Simulation summary

When KMnP$_{3}$O$_{9}$ (P-6c2, no. 188) is calculated with PBE+U, the formation energy is -2.65 eV atom⁻¹.

When Zn$_{2}$GeSiN$_{4}$ (P2$_{1}$, no. 4) is calculated with DFT-r2SCAN (remark: doubtful), the orientationally averaged effective hole mass (harmonic average) is 0.847 m_0.

We ran DFT-PBEsol on a sheet of MoO3 (-1.2% biaxial strain in its plane) and found that its ionization potential is 8.40 eV.

When Mg$_{2}$ZnPAs (P3m1, no. 156) is calculated with PBE0@PBE, the calculated direct gap E$_{g}$,dir is 2.245 eV.

We ran rev-vdW-DF2 on GePb$_{4}$C$_{5}$ (R3m, no. 160) and found that its electronic DOS in a window of about ±0.2 eV centered on the Fermi energy is 0.447 states/eV per atom.

When CaLaMn$_{2}$O$_{6}$ (Fm-3m, no. 225) is calculated with MACE-MPA-0 (machine-learned potential), the v$_{L}$ (polycrystal) is 7.472 km s⁻¹, the transverse sound velocity v$_{t}$ of the polycrystalline aggregate is 4.159 km s⁻¹ and the Debye temperature from elastic wave velocities is 608.2 K.

When CdCr2As2O10 (Fddd) is calculated with DFT-r2SCAN, the maximum atom-resolved spin moment is 2.340 μ_B.

We ran SevenNet-l3i5 (machine-learned potential) on Hf$_{2}$Au$_{3}$In$_{3}$ (Amm2, no. 38) and found that its formation energy is -0.23 eV atom⁻¹.

When Ti$_{2}$CrSi$_{6}$ (C222, no. 21) is calculated with r²SCAN+rVV10, the electronic DOS in a window of about ±0.2 eV centered on the Fermi energy is 0.336 states/eV per atom.

When ThPtPb (P-62m) is calculated with DFT-r2SCAN, the formation energy is -0.86 eV atom⁻¹.

Measurements on CdS (phase not stated) find an electron mass of 0.21 m_e (weighted average over directions). We ran BLYP+D3 on CdS (P6$_{3}$mc, no. 186) and found that its CBM effective mass is 0.12 m_0.

We ran DFT-r2SCAN on Ge$_{3}$Si$_{5}$ (Cmm2, no. 35) (-0.8% uniaxial strain along [010]) (remark: without LO-TO splitting) and found that its highest optical phonon frequency at Γ is 492 1/cm.

When WMo5 (C2/m) (+3% biaxial strain in the (100) plane, other dimensions held) is calculated with MACE-MPA-0 (machine-learned potential), the strain energy per atom is 55.32 meV atom⁻¹ and the mean in-plane normal stress in the tension-positive convention is 17.12 GPa.

We ran WC on Hf$_{2}$TiN$_{3}$ (I4/mmm, no. 139) and found that its electronic DOS in a window of about ±0.2 eV centered on the Fermi energy is 0.338 states/eV per atom.

When WMoS$_{3}$Te (P3m1, no. 156) (-1.5% biaxial strain in the (0001) plane) is calculated with PBE+D3(BJ), the lattice constant a is 3.183 Å, the c-axis lattice parameter is 12.51 Å, the density is 7.615 g/cm^3, the average nearest-neighbor distance is 2.453 Å, the minimum distance from Te to its nearest neighbors is 2.702 Å and the maximum first-shell Te–neighbour separation r$_{max}$ is 2.702 Å.

In experiments on TiO2 (anatase, I41/amd), the hole mass is 0.8 m_e. When brookite TiO$_{2}$ is calculated with GFN1-xTB (tight binding), the orientationally averaged effective hole mass (harmonic average) is 2.801 m_0.

When ZrHf4Nb3N8 (R3m) (at 10 GPa) is calculated with DFT (LDA), the calculated band gap E$_{g}$ is 0.00 eV.

We ran MACE-MPA-0 (machine-learned potential) on Li$_{3}$Ga (Fm-3m, no. 225) (-1% uniaxial strain along [111]) and found that its strain energy per atom is 0.302 meV atom⁻¹ and its uniaxial stress (+ tensile, − compressive) is -0.605 GPa.

We ran DFT-PBEsol on Pt$_{3}$PdSi$_{4}$ (Pm, no. 6) (+1.2% biaxial strain in the (100) plane) and found that its lattice constant a is 5.515 Å, its b is 3.609 Å, its c-axis lattice parameter is 6.030 Å, its density is 11.12 g/cm^3, its average nearest-neighbor distance is 2.424 Å and its minimum distance from Pd to its nearest neighbors is 2.423 Å.

When Al$_{2}$PCl$_{2}$Br (P2/m, no. 10) (+4.5% shear strain between [001] and [010]) is calculated with DFT (LDA), the strain energy per atom is 1.904 meV atom⁻¹ and the σ$_{shear}$ is 0.543 GPa.

We ran r²SCAN+D3(BJ) on kawazulite (Bi$_{2}$SeTe$_{2}$) and found that its atomic volume is 32.9 Å3/atom.

We ran DFT-PBEsol on AlBNP (P3m1) and found that its lowest optical-branch frequency at the BZ center (negative for an imaginary mode) is 178.1 1/cm.

We ran revPBE on CuTaCo$_{2}$ (P4/mmm, no. 123) and found that its magnetic moment per atom is 0.05 μB per atom.

When Mo$_{2}$F$_{5}$ (C2/c, no. 15) is calculated with DFT-r2SCAN (remark: not the ground state), the magnetic moment per atom is 1.00 μB per atom.